First-principles data

[DFT-r2SCAN] HfScCu2Si2 (P21/m): mass density = 7.378 g/cm3, mean nearest-neighbour distance = 2.496 Å, unit cell dimension a = 6.477 Å, unit cell dimension b = 3.926 Å, c-axis lattice parameter = 7.200 Å, cell angle beta (conventional cell) = 90.47 deg
[DFT-r2SCAN] rhombohedral Hg₇S₂Te₅ (No. 160), at p = 1 GPa: volume = 32.1 Å³ per atom
[vdW-DF3-opt2] monoclinic Au₄Cu₅Ti (No. 12): computed band gap = 0.00 eV
[PET-MAD-S 1.6 (machine-learned potential)] trigonal C₂P₂Ta₃V (No. 164) (remark: without LO-TO splitting): highest optical phonon frequency at Γ = 594 cm^-1